Calculated properties

amorphous ternary oxide containing indium and zinc in a mole ratio of 5 to 1, In atom (neighbours O at 2.04, 2.10, 2.12, 2.13 and 2.15 Å; nearest metal In at 3.19 Å; 2.6 Å from the defect) at interstitial H (charge +1; as a hydroxyl; nearest metals In at 2.6 Å, In at 2.8 Å, In at 2.9 Å, In at 2.9 Å and In at 3.1 Å) by r²SCAN ΔSCF (remark: not checked against measurements; a learned potential made the glass; without the cell's charged background, about 0.2 eV higher per unit of positive charge) => In 3d core-level binding energy shift relative to the In average in the defect-free film 0.01 eV
amorphous In-Ga-Zn oxide (In:Ga:Zn = 2:3:1), In atom (with a share of the trapped electrons; neighbours O at 2.16, 2.16, 2.26 and 2.54 Å; nearest metal Ga at 2.67 Å; 1.78 Å from the defect) at an O vacancy holding one H (charge -1; as H on metal; the missing O was bonded to 1 In and 2 Ga; nearest metals In at 1.8 Å, Ga at 1.8 Å, Ga at 2.4 Å, Zn at 2.8 Å and In at 2.9 Å) by LAK ΔSCF on r²SCAN geometries (remark: not checked against measurements; a learned potential made the glass; metals trap two of the electrons, and in HSE06 such forms are almost never as stable as charge +1; without the cell's charged background, about 0.2 eV higher per unit of positive charge) => In 3d core-level binding energy shift relative to the In average in the defect-free film 0.12 eV
amorphous InGaZnO_x (In/Ga/Zn molar ratio 3/2/1), In atom (with a share of the trapped electrons; neighbours O at 2.10, 2.20 and 2.21 Å; nearest metal Ga at 2.74 Å; 2.1 Å from the defect) at an O vacancy holding one H (charge -1; as H on metal; the missing O was bonded to 2 In and 2 Ga; nearest metals Ga at 1.6 Å, In at 2.1 Å, Ga at 2.2 Å, In at 2.8 Å and Zn at 3.4 Å) by LAK ΔSCF on r²SCAN geometries (remark: not checked against measurements; a learned potential made the glass; it may ionize in a larger cell; metals trap two of the electrons, and in HSE06 such forms are almost never as stable as charge +1; without the cell's charged background, about 0.2 eV higher per unit of positive charge) => In 3d core-level binding energy shift relative to the In average in the defect-free film -0.37 eV
amorphous ternary oxide containing indium and zinc in a mole ratio of 1 to 2, In atom (with a share of the trapped electrons; neighbours O at 2.09, 2.11 and 2.13 Å; nearest metal Zn at 2.74 Å; 1.59 Å from the defect) at an O vacancy (charge 0; the missing O was bonded to 2 In and 1 Zn; nearest metals In at 1.6 Å, Zn at 1.6 Å, In at 2.1 Å, Zn at 2.9 Å and Zn at 3.2 Å) by LAK ΔSCF on r²SCAN geometries (remark: not checked against measurements; a learned potential made the glass) => In 3d core-level binding energy shift relative to the In average in the defect-free film 0.04 eV